Calculated properties

formula, symmetry, functional, relative mass loss Δm/m_0 for the first S removal step [%]
KCuSc2S4, Cmcm, DFT-r2SCAN, 5.0
hexagonal MgZrS2, P6_3/mmc, DFT-r2SCAN, 17.8